Computed values

When AgNi2Cl7 (P2/c) is calculated with r²SCAN, the net magnetization is 0.2 μ_B/atom.